| crystal | symmetry | system | theory | remark | result |
|---|---|---|---|---|---|
| TaC (tantalum carbide) | Fm-3m | freestanding 0.47 nm (110) film, 3-layer slab at 300 K, current in the [001] direction | r²SCAN | not checked against measurements; magnetic here, unlike the bulk, perhaps spuriously | ballistic conductance divided by width (Gb/W) 3.60 G₀/nm; ballistic conductance per unit cross-sectional area 0.589 ×10¹⁵ S/m²; ballistic conductance per area normalized to the bulk value 0.626; conductivity normalised by its bulk value at the same constant τ 0.292; majority-spin ballistic conductance fraction G_maj/(G_maj + G_min) 47 % |
| Os-Al compound Os2Al3 | I4/mmm | freestanding 1.42 nm (001) film, 10 atomic planes, Al termination top and bottom, bulk-truncated d12(Al–Os) = 1.26 Å, 300 K, I ∥ [110] | RPBE on rescaled r2SCAN geometries | not checked against measurements | Sharvin conductance per width GSh/W at a Fermi-level offset of -0.2 eV 12.2 G₀/nm; Sharvin conductance per width GSh/W at a Fermi-level offset of -0.1 eV 10.2 G₀/nm; Sharvin conductance per width GSh/W at a Fermi-level offset of +0.1 eV 8.23 G₀/nm; Sharvin conductance per width GSh/W at a Fermi-level offset of +0.2 eV 7.63 G₀/nm |